First-principles data

r²SCAN on HSE06 geometries run on wurtzite AlN, B substitutional on Al paired with a Ca substitutional on Al, charge +1, spin 1, about C1 symmetry, nucleus: Al with 4 N at 1.87 to 1.90 Å, 4.31 Å from the atom with the most spin finished: e²qQ/h of ²⁷Al = 5.96 MHz, spin density integrated over the atom's Voronoi cell = -0.006 electrons
r²SCAN on HSE06 geometries run on corundum (Al2O3), Co at an interstitial site, charge +1, spin 1, about S6 symmetry, nucleus: Al with 6 O at 1.83 to 2.03 Å, 2.81 Å from the atom with the most spin, mean of 6 alike finished: e²qQ/h of ²⁷Al = 1.89 MHz, spin density integrated over the atom's Voronoi cell = -0.002 electrons